Simulation summary

At the PET-OMAD-S (machine-learned potential) level, Se substituting for P (site 5 of 5) in InGa5P5As in Cm (1 in 15) shows a ΔE_sub of 0.11 eV.

At the r2SCAN+rVV10 level, Zn replacing Mg in tetragonal Co₄ScMgB₄ in No. 123 (sublattice concentration 1/4) shows a ΔE_sub of 0.77 eV.

According to LDA, Re substituting for Mo in V3W3Mo in P-1 (1 in 4) (remark: doubtful: it includes the strain energy of another functional's geometry) has a ΔE_sub of -0.55 eV.

According to r²SCAN, Cd replacing Nb in double perovskite NbAlSr₂O₆ (sublattice concentration 1/4) has a ΔE_sub of 12.60 eV.

According to LDA, Hf replacing Ti (next to 2 Ir and 6 Ru) in orthorhombic IrRu₅Ti₆ in No. 71 (sublattice concentration 1/12) (remark: doubtful: it includes the strain energy of another functional's geometry) has a ΔE_sub of 0.17 eV.

At the optB86b-vdW level, Cd replacing Nb (5-fold site) in γ-Nb₄N₃ in No. 139 (sublattice concentration 1/20) (remark: doubtful: it includes the strain energy of another functional's geometry) shows a ΔE_sub of 3.40 eV.

At the rVV10 level, P replacing S (site 1 of 3) in monoclinic Ge₂Sb₄S₃Te₅ in No. 8 (sublattice concentration 1/9) shows a ΔE_sub of 1.07 eV.

According to r²SCAN, Zn replacing Ni in cubic InCuNi₄ in No. 216 (sublattice concentration 1/16) (remark: not the ground state; doubtful) has a ΔE_sub of -0.23 eV.

At the PBEsol level, As replacing C (5-fold site) in rhombohedral Al₄C₃ (sublattice concentration 1/27) shows a ΔE_sub of 2.62 eV.

At the HSE06 level, Mg replacing Ti (next to 1 C) in monoclinic GaTi₃C in No. 12 (sublattice concentration 1/18) shows a ΔE_sub of 1.26 eV.

At the r2SCAN+D4 level, P replacing O (next to 1 Cd and 3 Zn) in tetragonal ordered Cd₀.₂Zn₀.₈O in No. 82 (sublattice concentration 1/15) (remark: doubtful: it includes the strain energy of another functional's geometry) shows a ΔE_sub of 4.62 eV.

At the MACE-MPA-0 (machine-learned potential) level, Pt replacing Ti in NiAs-type TiSe (sublattice concentration 1/18) shows a ΔE_sub of 2.42 eV.

According to HSE06, Se replacing P (next to 2 Al and 2 B) in monoclinic Al₃GaB₂P₆ in No. 5 (sublattice concentration 1/18) (remark: doubtful: it includes the strain energy of another functional's geometry) has a ΔE_sub of 0.84 eV.

According to PBEsol, P substituting for O in cubic perovskite SrFeO3 in Pm-3m (1 in 24) (remark: doubtful) has a ΔE_sub of 2.83 eV.

At the r²SCAN level, Hg substituting for In in InGa2AlP4 in Pm (1 in 4) shows a ΔE_sub of 1.79 eV.

At the PET-OMat-S (machine-learned potential) level, As replacing Ti in C15 Co₂Ti in No. 227 (sublattice concentration 1/8) shows a ΔE_sub of 1.20 eV.

At the optPBE-vdW level, vanadium replacing Nb (site 1 of 2) in hexagonal NbC in No. 194 (sublattice concentration 1/24) (remark: doubtful: it includes the strain energy of another functional's geometry) shows a ΔE_sub of 0.70 eV.

According to r²SCAN, Ir replacing Pt in orthorhombic PtSi₂ in No. 58 (sublattice concentration 1/8) has a ΔE_sub of -0.01 eV.

At the HSE06 level, Br substituting for Se (next to 2 Cu and 2 Ge) in orthorhombic Cu2GeSe3 in Imm2 (1 in 15) (remark: doubtful: a missing or small moment may come from starting with too little spin, or none) shows a ΔE_sub of 0.71 eV.

At the HSE06 level, Cd substituting for Tl in Na2TlInS4 in P2/m (1 in 4) (remark: doubtful: it includes the strain energy of another functional's geometry) shows a ΔE_sub of 0.24 eV.

According to r2SCAN+SOC, Mg replacing Sc in hexagonal Rh₃ScB₄ in No. 176 (sublattice concentration 1/4) (remark: doubtful: it includes the strain energy of another functional's geometry) has a ΔE_sub of 2.04 eV.

At the r2SCAN+D3(BJ)-ATM level, Hg replacing Al in hexagonal AlNb₄C₂P in No. 187 (sublattice concentration 1/4) shows a ΔE_sub of 0.72 eV.

At the PBEsol level, Ir replacing Rh (site 2 of 2) in tetragonal AgRh₅La₈ in No. 82 (sublattice concentration 1/10) shows a ΔE_sub of -0.02 eV.

At the PBEsol level, Au replacing Ni in hexagonal Co₂NiGe₂ in No. 187 (sublattice concentration 1/6) (remark: not the ground state) shows a ΔE_sub of 2.27 eV.